DFT results

compound	case	method	remark	result
NH₃ adsorbed on an α-cristobalite SiO₂(101) slab carrying 4.9 Cl per nm²	undissociated, 0.61 molecules/nm²	r²SCAN+rVV10	-	net Bader charge of the adsorbate 0.01 e; vacuum level shift upon adsorption -0.20 eV
SiI4 adsorbed on Ru(0001), with a quarter layer of O in hcp hollows (2×2)	coverage 0.99 per nm², intact	r²SCAN+rVV10	at best metastable, as a reacted form is lower in r2SCAN+rVV10	net Bader charge of the adsorbate 0.56 e; work function shift upon adsorption -0.42 eV
atomic oxygen adsorbed on molybdenum (110) with carbon preadsorbed at 5.3 atoms/nm²	slab cell with a surface area of 1.12 nm²	rev-vdW-DF2	the surface itself rearranges; the layer rearranges into a lower form than its reference	net Bader charge of the adsorbate -1.08 e; adsorbate-induced work function change -0.01 eV; largest harmonic frequency of the adsorbed species 506 cm-1
MoF₆ on Ir(111) precovered with 0.25 ML O in fcc sites, (2×2) cell	undissociated, 0.98 molecules/nm²	r²SCAN+rVV10	partly dissociated, with a bond stretched by over 18%; a bond of the surface opens	net Bader charge of the adsorbate -0.42 e; work function shift upon adsorption 1.32 eV